F-43m TaRuSb(110) on F-43m BP(110) was studied in r²SCAN+rVV10, where its work of separation equals 2.76 J/m², its shortest distance across equals 2.27 Å and its interface dipole equals -1.24 eV.

Within r²SCAN+rVV10, tetragonal YSi$_{2}$(001) covered by AuSn(10$\bar{1}$0) is found to have a work of separation of 1.23 J/m², a shortest distance across of 2.63 Å and a contact potential of -0.18 eV.

Within r²SCAN+rVV10, Cu$_{2}$CdSnTe$_{4}$(001) covered by MoB(001) (remark: this method failed a lab check: work of separation) is found to have a work of separation of 1.34 J/m².

Within r²SCAN+rVV10, NaLuS$_{2}$(10$\bar{1}$4) covered by AlGaAs$_{2}$(100) [zincblende (110)] is found to have a work of separation of 0.65 J/m², a shortest distance across of 2.39 Å and an interface dipole of 1.45 eV.

Within r²SCAN+rVV10, Pm-3m LaMg(110) on Fm-3m Rh2P(110) is found to have a work of separation of 3.64 J/m², a shortest distance across of 2.83 Å and a contact potential of -1.51 eV.

ZnGeAs$_{2}$(110) covered by ZnSnAs$_{2}$(110) was studied in r²SCAN+rVV10, where its work of separation equals 1.64 J/m², its shortest distance across equals 2.43 Å and its interface dipole equals -0.09 eV.

Within r²SCAN+rVV10, Mg$_{2}$Sn(110) covered by IrP$_{3}$(110) is found to have a work of separation of 1.92 J/m², a shortest distance across of 2.49 Å and an interface dipole of 0.46 eV.

Within r²SCAN+rVV10, Fm-3m LiF(100) on C2/c Y2MoO6(100) is found to have a work of separation of 0.81 J/m², a shortest distance across of 1.95 Å and an interface dipole of -0.68 eV.

Within r²SCAN+rVV10, BaZnF$_{4}$(010) covered by CuAu$_{3}$(100) (remark: this method failed a lab check: work of separation) is found to have a work of separation of 0.49 J/m².

Within r²SCAN+rVV10, Re(0001) on a TaN-terminated Ta$_{2}$N(11$\bar{2}$1) substrate is found to have a work of separation of 4.71 J/m², a work of adhesion (at most twice the metal's surface energy) of 4.71 J/m², a contact angle of 62 degrees and a spacing of 2.22 Å.

Sb$_{2}$Se$_{3}$(100) covered by Ta(110) was studied in r²SCAN+rVV10 (remark: this method failed a lab check: work of separation), where its work of separation equals 2.57 J/m².

P-4m2 HgCdTe2(001) [zincblende (100)] on R-3m NaScO2(10-14) was studied in r²SCAN+rVV10, where its work of separation equals 0.45 J/m², its shortest distance across equals 2.48 Å and its interface dipole equals 1.03 eV.